zinc-blende InP [F-43m], Ru on In's site, net spin 1 μB at charge 0 and 2 μB at charge -1 by HSE -> (0/-1) charge transition level above the VBM 1.27 eV, (0/-1) charge transition level below the CBM 0.08 eV
extra Ir atom in amorphous SiOₓ with x = 1.5, mean over the most stable site of each cell by PBEsol on r2SCAN geometries (remark: not checked against measurements; the glass is a bond-switching model; inside a band) -> (+3/+1) charge transition level above the VBM -1.02 eV
rutile germanium(IV) oxide, vanadium substituting for Ge, spin state with total moment 1 μB for defect charge 0 and 2 μB for defect charge -1 by DD-r2SCAN -> (0/-1) charge transition level above the VBM 2.96 eV, (0/-1) charge transition level below the CBM 2.04 eV
3R-moly disulfide [R3m], Au substituting for Mo (Au_{Mo}) by DD-RSH-CAM (remark: spin-orbit coupling matters here, and is left out; less sure for a partly filled d or f shell; a charge may not be stable) -> (-1/-2) charge transition level above the VBM 1.11 eV, (-1/-2) charge transition level below the CBM 0.21 eV
bromellite (beryllium monoxide), B substituting for Be (B_{Be}), spin state with total moment 1 μB for defect charge 0 and 0 μB for defect charge -1 by HSE (remark: one charge is never the lowest (negative U)) -> (0/-1) charge transition level above the VBM 6.71 eV, (0/-1) charge transition level below the CBM 2.85 eV
alpha-Al2O3 [R-3c], interstitial Pt, net spin 0 μB at charge 0 and 1 μB at charge -1, in a metastable form at charge 0 by HSE (remark: one charge is never the lowest (negative U)) -> (0/-1) charge transition level above the VBM 6.38 eV, (0/-1) charge transition level below the CBM 1.73 eV
diamond (carbon), substitutional O atom (O_{C}), spin state with total moment 0 μB for defect charge +2 and 1 μB for defect charge +1 by HSE -> (+2/+1) charge transition level above the VBM 0.33 eV, (+2/+1) charge transition level below the CBM 4.96 eV
zinc-blende gallium monoarsenide, C in an interstitial position (C_{i}), total magnetic moment 1 μB for q = +1 and 2 μB for q = 0, metastable configuration at q = +1 by r²SCAN (remark: the spin is unsure; this method missed its lab check) -> (+1/0) charge transition level above the VBM 0.06 eV, (+1/0) charge transition level below the CBM 0.90 eV
2H-aluminium nitride, pair made of H in an interstitial position and B substituting for Al (H_{i}–B_{Al}), spin state with total moment 0 μB for defect charge +1 and 1 μB for defect charge 0 by r²SCAN (remark: one charge is never the lowest (negative U); this method missed its lab check) -> (+1/0) charge transition level above the VBM 3.72 eV, (+1/0) charge transition level below the CBM 1.19 eV
galena (lead monosulfide) [Fm-3m], Ni in an interstitial position (Ni_{i}) by HSE (remark: a lower state may be missing; spin-orbit coupling matters here, and is left out; less sure for a partly filled d or f shell; a charge may not be stable; this method missed its lab check) -> (+2/+1) charge transition level above the VBM 0.05 eV, (+2/+1) charge transition level below the CBM 0.76 eV
MgZnO2 [Pmc21], S on O's site, an ordered alloy, on the 2a site with 2 Mg + 2 Zn neighbours at a mean 1.98 Å by HSE (remark: the host's gap may be too narrow) -> (+2/0) charge transition level above the VBM 0.70 eV, (+2/0) charge transition level below the CBM 3.17 eV
ordered In0.5Al0.5P [P-4m2], Ru substituting for Al (Ru_{Al}) by r2SCAN with HSE06 band edges (remark: less sure for a partly filled d or f shell; a charge may not be stable) -> (-1/-2) charge transition level above the VBM 2.17 eV, (-1/-2) charge transition level below the CBM 0.10 eV
cubic strontium titanium trioxide [Pm-3m], Ca substituting for Ti (Ca_{Ti}) by HSE (remark: the host's gap is unsure) -> (0/-2) charge transition level above the VBM 0.77 eV, (0/-2) charge transition level below the CBM 2.56 eV
interstitially incorporated Mo in amorphous Sc2O3, mean over the most stable site of each cell by PBEsol on r2SCAN geometries (remark: not checked against measurements; a learned potential made the glass) -> (+6/+5) charge transition level above the VBM 1.19 eV, (+5/+4) charge transition level above the VBM 1.78 eV, (+4/+3) charge transition level above the VBM 2.48 eV
Dy2O3 [Ia-3], Cu on Dy's site, on the 8a site with 6 O neighbours at a mean 2.28 Å by HSE (remark: less sure for a partly filled d or f shell; a charge may not be stable; the host's gap may be too narrow; this method missed its lab check) -> (+1/0) charge transition level above the VBM 0.51 eV, (+1/0) charge transition level below the CBM 4.96 eV
monoclinic HfO2 [P21/c], C on O's site next to a vacancy of O, on the O site with 4 Hf neighbours at a mean 2.20 Å and the O site with 4 Hf neighbours at a mean 2.20 Å, net spin 1 μB at charge -1 and 0 μB at charge -2, in a metastable form at charge -1 by HSE -> (-1/-2) charge transition level above the VBM 4.38 eV, (-1/-2) charge transition level below the CBM 1.34 eV